Computed values

| crystal | space group | system | theory | result |
|---|---|---|---|---|
| ThCu4Au | F-43m, No. 216 | face: (1 1 0) | r²SCAN | surface energy of the most stable (110) termination 1.46 J/m² |
| cubic Laves phase LaAl2 | Fd-3m | face: (1 1 0) | r²SCAN | surface energy of the most stable (110) termination 1.15 J/m² |
| LiY12Co6 | Im-3, No. 204 | face: (1 1 0), element: Co | r²SCAN | surface energy of the most stable (110) termination 0.75 J/m²; proportion of cobalt on the (110) face viewed from above 13 % |
| Y3MgAl2 | P-3m1, No. 164 | face: (1 1 0) | r²SCAN | surface energy of the most stable (110) termination 1.15 J/m² |
| Sc2ZrOs2Cd | P4/mmm, No. 123 | face: (1 1 0) | r²SCAN | surface energy of the most stable (110) termination 1.42 J/m² |